DFT results

formula & case & method & remark & activation barrier from the separately adsorbed reactants [eV] \\
\hline
reaction Mo((CH3)3CN)2Cl2* + H* → Mo((CH3)3CN)2Cl* + HCl* on Mo(110) precovered with 11.4 H per nm² & 1.75 nm² cell & RPBE//rev-vdW-DF2 & only an estimate, as no saddle converged & 2.56 \\
the reaction CHCHCHCCHCH* + O* → CHCHCCHCHC* + OH* on Rh(100) & - & r2SCAN+rVV10//rev-vdW-DF2 & the same calculation in rev-vdW-DF2 missed its lab check & 0.73 \\
the reaction Al(N(CH3)2)3* + ZrCpCl3* → Al(N(CH3)2)3Cl* + ZrCpCl2* on Al-terminated D023-ZrAl3(110) & - & rev-vdW-DF2 & this method missed its lab check & 1.15 \\
elementary step NH$_3$* + O* → NH$_2$* + OH* on Hf/N-terminated HfN(100) & - & RPBE//rev-vdW-DF2 & a lower minimum lies just before the saddle; the top lies below the separated reactants or products & -0.33 \\